Simulation summary

With r2SCAN, we obtain for O at the Σ5 (210)/[001] symmetric tilt GB in body-centred cubic W (substituting for W 0.4 Å from the boundary plane, one solute atom per 0.90 nm²) (remark: this method missed its lab check; the solute relaxes over 1 Å off that site) an E_seg relative to an interstitial site in bulk W (negative if bound) of -2.68 eV.